At the LAK on r²SCAN geometries level, an In atom (neighbours O at 1.99, 2.05, 2.09 and 2.11 Å; nearest metal In at 3.21 Å; 3.85 Å from the defect) at interstitial H (charge +1; as a hydroxyl; nearest metals Ga at 2.4 Å, In at 2.7 Å, Ga at 3.3 Å, Zn at 3.5 Å and Ga at 3.7 Å) in low-density a-InGaZnO4 model with ρ = 4.75 g·cm⁻³ (remark: such values missed their lab check, which had only other elements; a learned potential made the glass) shows a ¹¹⁵In quadrupolar coupling constant C_Q of -311 MHz and a quadrupolar asymmetry parameter η_Q of 0.71.
According to r²SCAN, an In atom (bonded to 6 O at 2.10 to 2.32 Å) (the higher in coupling of 2 such) in amorphous indium gallium zinc oxide with an atomic ratio of In:Ga:Zn = 10:1:1 (no defects, quench #2) (remark: such values missed their lab check, which had only other elements; a learned potential made the glass) has a ¹¹⁵In quadrupolar coupling constant C_Q of 136 MHz and a quadrupolar asymmetry parameter η_Q of 0.63.
At the HSE06 on r²SCAN geometries level, an In atom (bonded to 6 O at 2.08 to 2.50 Å) in amorphous In2O3 (a-In2O3) (no defects, quench #1) (remark: such values missed their lab check, which had only other elements; a learned potential made the glass) shows a ¹¹⁵In quadrupolar coupling constant C_Q of 208 MHz.